Computed values

Within PBE, Hf₂Zr₃O₁₀ (space group R-3m) (external pressure of 6 GPa) is found to have an average volume per atom of 10.8 Å3/atom.
A 2D slab of Ga₃TeSeS was studied in LDA, where its IP equals 5.68 eV.
Ta₃W₂C₅ (space group C2/m) ((001) plane strained biaxially by -4.5%) was studied in PBEsol, where its cell length a equals 9.879 angstrom, its unit-cell parameter b equals 2.969 angstrom, its unit-cell edge length c equals 7.880 angstrom, its mass per unit volume equals 15.99 g/cm3, its mean nearest-neighbour (NN) spacing equals 2.129 angstrom and its minimum distance from Ta to its nearest neighbors equals 2.125 angstrom.
Within PBEsol, Li₂AgF₆ (space group Cmmm) is found to have an average volume per atom of 11.2 Å3/atom.
Within PBE, Mo3W5N8 (space group P-3m1) (remark: doubtful: the cells may differ in a second way, such as a distortion that only some of them made, so their differences needn't come from the stated change) is found to have a DOS near E_F (about ±0.4 eV) of 0.436 states/eV per atom and a relative energy E_rel (reference: Cm ordering) of 8.527 meV/atom.
TiPt₃Si₄ (space group Pm) ((001) plane strained biaxially by -0.75%) was studied in PET-MAD-S 1.6 (machine-learned potential), where its average volume per atom equals 15.1 Å3/atom.
IrCuAl₄ (space group P4/mmm) was studied in WC, where its DOS near E_F (about ±0.2 eV) equals 0.414 states/eV per atom.
WTeMo2O12 (space group I4mm) was studied in PET-OMAD-S (machine-learned potential), where its average volume per atom equals 14.0 Å3/atom.